Simulation summary

tetragonal BaMgCuAs₂ (space group I4̄m2) by DFT-PBEsol => density of states within about 0.4 eV of the Fermi energy 0.430 states/eV per atom